DFT results

- rubidium cerium indium bromide Rb2CeInBr6 (space group P21/c, no. 14): r²SCAN+U mean Bader charge (Rb) 0.87 e, mean Bader charge (Ce) 1.98 e, mean Bader charge (In) 0.76 e, mean Bader charge (Br) -0.75 e
- silver hafnium sulfide AgHf4S8 (space group F-43m, no. 216): DFT (r2SCAN) field gradient Vzz (Ag) 0.00 ×10²¹ V/m²
- Na2CeYO4 (space group P2/m): hybrid DFT (HSE06) theoretical band gap 2.93 eV
- Nb4CoGe (space group P4/mcc): DFT (r2SCAN) field gradient Vzz (Nb) 4.24 ×10²¹ V/m², field gradient's asymmetry (Nb) 0.47, quadrupole coupling size (Nb) 32.8 MHz, highest NQR line (Nb) 5.37 MHz, field gradient Vzz (Co) 4.58 ×10²¹ V/m², field gradient's asymmetry (Co) 0.00